- Sn_Rh substitutional defect 3.3 Å beneath the Si-terminated MnP-type RhSi(011) surface, lattice parameters b < a < c: rev-vdW-DF2 (remark: this method missed its lab check on pure metals; a whole plane shifted sideways, so it may depend on the slab's size) ΔE$_{sub}$ for host + α-Sn(s) → Sn-substituted host + Rh(s) 2.86 eV
- substitutional Sn at a top-layer Al site of the Al-terminated RuAl(100) surface: r²SCAN+rVV10 on rescaled rev-vdW-DF2 geometries (remark: the same calculation in rev-vdW-DF2 missed its lab check on pure metals) ΔE$_{sub}$ for host + α-Sn(s) → Sn-substituted host + Al(s) 0.60 eV, solute segregation energy (zero at the corresponding site 5.8 Å deep, negative where this site is more stable) -0.74 eV
- F_Ta in TaSi$_2$(10$\bar{1}$2) (Si-terminated, site depth 4.2 Å), F moves off-site on relaxation: BEEF-vdW on rescaled rev-vdW-DF2 geometries (remark: the same calculation in rev-vdW-DF2 missed its lab check on pure metals) substitutional formation energy E$_f$ (μ_F from gaseous HF minus 1/2 H$_2$, μ_Ta from bulk solid Ta) 4.54 eV
- one oxygen atom incorporated on the silicon sublattice of NiSi at 5.0 Å below the Ni/Si-terminated (010) face, unit cell with b < a < c, O leaves the site during geometry optimization: r²SCAN+rVV10 on rescaled rev-vdW-DF2 geometries (remark: the same calculation in rev-vdW-DF2 missed its lab check on pure metals) O-for-Si substitutional energy with μ(O) = E(H$_2$O, gas) − E(H$_2$, gas) and μ(Si) = E(solid Si) per atom 3.17 eV
- Si-terminated NbSi$_2$(10$\bar{1}$2) surface with one Si atom at 0.4 Å depth replaced by Mg: rev-vdW-DF2 (remark: this method missed its lab check on pure metals) E$_f$(Mg_Si) with respect to solid Mg and Si 0.49 eV, solute segregation energy (zero at the corresponding site 4.1 Å deep, negative where this site is more stable) -1.09 eV
- As in place of one Al atom 4.2 Å below the Al/Ni-terminated NiAl(110) surface: r²SCAN+rVV10 on rescaled rev-vdW-DF2 geometries (remark: the same calculation in rev-vdW-DF2 missed its lab check on pure metals) substitution energy of As for Al (As referenced to gas-phase AsH$_3$ minus 3/2 H$_2$, Al to solid Al) 1.19 eV
- single copper solute atom on a substitutional site 4.6 Å below the (100) surface of tungsten: r²SCAN+rVV10 on rescaled rev-vdW-DF2 geometries (remark: the same calculation in rev-vdW-DF2 missed its lab check on pure metals) E$_f$(Cu_W) with respect to solid Cu and W 1.77 eV
- C in place of one Mo atom in the top plane of the Mo(111) surface, C relaxes off the site: rev-vdW-DF2 (remark: this method missed its lab check on pure metals) formation energy of substitutional C at the Mo site with respect to CH$_4$(g) − 2 H$_2$(g) and Mo(s) 1.54 eV, solute segregation energy (zero at the corresponding site 5.2 Å deep, negative where this site is more stable) -2.24 eV
- O in place of one Rh atom 4.5 Å below the stepped Rh(211) surface, O relaxes off the site: BEEF-vdW on rescaled rev-vdW-DF2 geometries (remark: the same calculation in rev-vdW-DF2 missed its lab check on pure metals) O-for-Rh substitutional energy with μ(O) = E(H$_2$O, gas) − E(H$_2$, gas) and μ(Rh) = E(solid Rh) per atom 3.61 eV
- Cu(111) with one top-layer Cu atom replaced by Hf: rev-vdW-DF2 (remark: this method missed its lab check on pure metals) E$_f$(Hf_Cu) with respect to solid Hf and Cu 0.27 eV, solute segregation energy (zero at the corresponding site 4.1 Å deep, negative where this site is more stable) -0.01 eV
- substitutional S on the Si site 3.1 Å below the Ni-terminated δ-Ni$_2$Si(100) surface, lattice parameters b < a < c: rev-vdW-DF2 (remark: this method missed its lab check on pure metals; the clean slab may be magnetic) S-for-Si substitutional energy with μ(S) = E(H$_2$S, gas) − E(H$_2$, gas) and μ(Si) = E(solid Si) per atom 1.33 eV
- Ti substituting for one Si atom at a depth of 3.1 Å in Si-terminated C54 TiSi$_2$(111), axis convention a < b < c: rev-vdW-DF2 (remark: this method missed its lab check on pure metals; the clean surface is partly reconstructed) E$_f$(Ti_Si) with respect to solid Ti and Si 0.32 eV, solute segregation energy (zero at the corresponding site 4.4 Å deep, negative where this site is more stable) -0.47 eV
- Pt occupying a single Ru vacancy in CsCl-type RuSi, 2.2 Å below the mixed Ru–Si termination of the (110) surface: BEEF-vdW on rescaled rev-vdW-DF2 geometries (remark: the same calculation in rev-vdW-DF2 missed its lab check on pure metals) E$_f$(Pt_Ru) with respect to solid Pt and Ru 0.47 eV, solute segregation energy (zero at the corresponding site 4.2 Å deep, negative where this site is more stable) -0.33 eV
- one indium atom incorporated on the silicon sublattice of CoSi at 0.6 Å below the Co/Si-terminated (100) face, In moves off-site on relaxation: RPBE on rescaled rev-vdW-DF2 geometries (remark: the same calculation in rev-vdW-DF2 missed its lab check on pure metals; the clean slab may be magnetic) substitution energy of In for Si (In referenced to gas-phase InH$_3$ minus 3/2 H$_2$, Si to solid Si) -0.52 eV
- Ti in place of one Al atom 2.2 Å below the Al/Rh-terminated RhAl(110) surface: r²SCAN+rVV10 on rescaled rev-vdW-DF2 geometries (remark: the same calculation in rev-vdW-DF2 missed its lab check on pure metals) E$_f$(Ti_Al) with respect to solid Ti and Al 0.12 eV, solute segregation energy (zero at the corresponding site 4.3 Å deep, negative where this site is more stable) -0.25 eV
- B in place of one Ru atom 2.3 Å below the stepped Ru(10-15) surface: RPBE on rescaled rev-vdW-DF2 geometries (remark: the same calculation in rev-vdW-DF2 missed its lab check on pure metals) substitution energy of B for Ru (B referenced to gas-phase BH$_3$ minus 3/2 H$_2$, Ru to solid Ru) 0.28 eV, solute segregation energy (zero at the corresponding site 3.9 Å deep, negative where this site is more stable) -0.78 eV